Simulation summary

## isolated slab with 6 metal-atom layers built from bulk P21/c HfO2 in the (010) orientation, bare
HSE06 on r2SCAN+rVV10 geometries results
remark: not checked against measurements; the k-mesh can miss a band edge
electron affinity (from the bulk band edge, mean of both faces): 3.37 eV

## a free-standing (112) film of 6 cation layers cut from anatase (I41/amd) TiO2, with 1 HCl taken up on each face per 29 Å² cell
one-shot HSE06 on r2SCAN+rVV10 orbitals and geometries results
remark: not checked against measurements; sensitive to the arrangement of H; one-shot gaps come out too wide in this compound; the k-mesh can miss a band edge
electron affinity (from the bulk band edge, mean of both faces): 5.36 eV